HfO2 (space group Pca21) was studied in SCAN (remark: doubtful: it includes the strain energy of another functional's geometry), where its energy relative to the P21/c structure equals 21.82 meV/atom.
Within DFT-LDA, cubic ZrO$_{2}$ (remark: doubtful: it includes the strain energy of another functional's geometry) is found to have an energy relative to the P21/c structure of 30.55 meV/atom.